Calculated properties

LDA run on Nb2SSeTe2 (P3m1), P3m1 site ordering, fraction of unlike pairs = 27% (remark: doubtful: it includes the strain energy of another functional's geometry) finished: total energy with respect to the P3m1 configuration with 8% unlike-atom pairs = 1.217 meV per atom